Simulation summary

[TASK on r²SCAN geometries] Zn-site-doped InGaZnO4 (R3m, Ti/(Ti + Zn) = 4 at.%, N_Ti = 4.9×10²⁰ cm⁻³), crystal with Ga and Zn in separate layers, periodic array of neutral dopants, at the undoped r2SCAN lattice, no spin-orbit coupling (remark: not checked against measurements): valence-band shift ΔEv relative to the undoped crystal, aligned at the host cores = -0.031 eV, VBM spectral weight = 83 %, Ti character at the top of the valence band = 0.1 %, EC(doped) − EC(undoped) with the host cores aligned = -0.051 eV, spectral weight PKm(k) of the conduction band edge state = 99 %, Ti character of the CBM = 0.2 %
[rev-vdW-DF2] H adatom on Cp-covered Mo(321) (2.4 Cp nm⁻²), 1.67 nm² cell (remark: this method missed its lab check on clean surfaces; the layer has a lower arrangement that the search missed; the clean surface's cell may differ in width): shift in adsorption energy vs. the clean surface (positive if weaker) = 0.07 eV